Calculated properties

With DFT-LDA, we obtain for GeO₆SnZn₂ (R3) (-1% uniaxial strain along [0001]) a hole effective mass (harmonic mean over directions) of 2.314 m_0, a strain energy of 0.712 meV atom⁻¹ and a uniaxial stress (tension positive) of -1.935 GPa.
With GGA-PBE, we obtain for CdMg₆Se₂Te₅ (R3m) a hole effective mass (harmonic mean over directions) of 0.393 m_0.